DFT results

| formula | case | method | remark | O K-edge absorption cross section at the 1st of 2 peaks [Mb] | peak absorption cross section at the oxygen K edge (2nd peak out of 2) [Mb] |
|---|---|---|---|---|---|
| non-crystalline InGaZnO4 | O atom (neighbours Ga at 1.85 Å (which has 4 O), Ga at 1.93 Å (5 O), In at 2.09 Å (4 O)), non-defective cell, melt-quench realization 7, spectrum broadened by 1 eV, photon energies calibrated using the experimental ZnO peak | LAK with a full core hole on r²SCAN geometries | not checked against measurements; a learned potential made the glass | 1.04 | 0.39 |